First-principles data

Q: What does HISS give for a (110)-oriented intermetallic Ag₈In₃ surface [C2/m] (film thickness 11.2 Å)?
A: The theoretical electronic band gap is 0.00 eV.

Q: What does r2SCAN+D3(BJ)-ATM give for a neutral B-on-P antisite (B_P) (site 2 of 6) in GaAlBP₃ [P3m1] (48-atom cell, μ_i = μ_i(pure element))?
A: The ΔE_f is 2.99 eV.

Task: estimate the HSE06 hybrid DFT result for a (101̄0)-oriented intermetallic Mg₃Y₃Au₂Ga surface [P6̄2m] (film thickness 6.6 Å).
Answer: DOS near E_F (about ±0.2 eV) 0.802 states/eV per atom

Task: estimate the optB86b-vdW result for the (11-20) surface of InAl4P4As [R3m] (7.9 Å film).
Answer: electron affinity (EA) 4.32 eV

Q: What does DFT-LDA give for Mo4S3Te5 [Cm]?
A: The theoretical electronic band gap is 0.27 eV.

Q: What does DFT-LDA give for a neutral vacant P site (Va_P) in LiNi₂P₂ (lithium nickel phosphide) [I4/mmm] (cell size N_atoms = 25)?
A: The DOS near E_F (about ±0.4 eV) is 0.531 states/eV per atom.

Task: estimate the r2SCAN meta-GGA result for a (010)-oriented gallium orthoniobate surface [Pnc2] (film thickness 9.3 Å).
Answer: electron affinity (EA) 5.50 eV

Q: What does r2SCAN meta-GGA give for Mn substituting for Mo in MoAl5 [P6322] (1 in 6)?
A: The DOS near E_F (about ±0.4 eV) is 0.208 states/eV per atom.

Q: What does HSE06 hybrid DFT give for a (001)-oriented intermetallic Pt₄In surface [Imma] (film thickness 20.8 Å) (remark: doubtful: it includes the strain energy of another functional's geometry)?
A: The surface energy γ is 1.63 J/m^2.

Q: What does TASK give for a W substitutional on vanadium (W_V) in bismuth vanadium tetraoxide [Pnna] (substitution level 1/8)?
A: The total magnetic moment per cell is 1 μ_B and the largest single-site spin moment (m_max) is 0.594 μ_B.

Q: What does WC give for a neutral vacant Al site (Va_Al) (7-fold site) in intermetallic CaFe₂Al₃ [Cmcm] (24-atom cell, μ_i = μ_i(pure element)) (remark: doubtful: it includes the strain energy of another functional's geometry)?
A: The ΔE_f is 2.84 eV.

Q: What does r2SCAN meta-GGA give for BaAgSi (barium silver silicide) [P6₃/mmc]?
A: The theoretical electronic band gap is 0.00 eV.